DFT results

| crystal | space group | method | result |
|---|---|---|---|
| Ca3As4 | #43 | r2SCAN+rVV10 | electrons per atom (filled shells, As 4s) 1.8; band centre from the valence band top (filled shells, As 4s) -10.31 eV; electrons per atom (filled shells, As 4p) 4.1; band centre from the valence band top (filled shells, As 4p) -2.32 eV |
| Ca5Pt3 | P63/mcm | r2SCAN | resistivity times mean free path along worst axis 72.4 ×10⁻¹⁶ Ω m² |
| PtIrRhCo | #99 | r2SCAN | shear modulus 139 GPa; Young's modulus 357 GPa; Poisson ratio 0.28; density 16.8 g/cm³; hydrostatic bulk modulus 269 GPa; universal anisotropy index 0.46 |
| AgY2LiS4 | #10 | r2SCAN | distance to the next valence band 0.21 eV |